First-principles data

r2SCAN+D3(BJ) predicts that a sheet of GeSSe in P3m1, no. 156 (2 layers) (remark: doubtful) has an electron affinity of 6.09 eV.

PBE0@PBE gives the (110) facet of zinc-blende Si₀.₅Ge₀.₅ (15.7 Å film, hydrogen-capped) an electron affinity of 3.03 eV.

revPBE gives the (112̄0) facet of Sn₂CGe in R3m, no. 160 (7.8 Å film) an electron affinity of 3.94 eV.

r²SCAN predicts that a (11-20) film of ScInN2 (about 7 Å thick, with Y for the outermost Sc) has an electron affinity of 2.77 eV.

HSE06@PBE gives the (112̄0) facet of ordered Al₀.₅Ga₀.₅N in P3m1, no. 156 (4.8 Å film) an electron affinity of 3.59 eV.

PBEsol+D3(BJ) predicts that a (010) film of KO₃Cl (about 11 Å thick) has an electron affinity of 1.63 eV.

GGA-PBEsol predicts that the (110) facet of half-Heusler LiCdAs in F4̄3m, no. 216 (11.2 Å film) has an electron affinity of 3.90 eV.

PBE+D3(BJ) gives the (112̄0) facet of Li₂SnN₂ in P3̄m1, no. 164 (4.9 Å film) an electron affinity of 3.73 eV.

GGA-PBEsol predicts that a neutral Zr-site vacancy in a sheet of ZrS₂ (36-atom cell) has an electron affinity of 5.30 eV.

GGA-PBE gives the (100) facet of MnNbO₄ in I4̄m2, no. 119 (7.9 Å film) an electron affinity of 5.67 eV.

r²SCAN gives the (001) facet of rock-salt LaAs (6.1 Å film) an electron affinity of 3.37 eV.

HSE gives the (110) surface of β-HgS in F-43m (10.4 Å film) an electron affinity of 4.68 eV.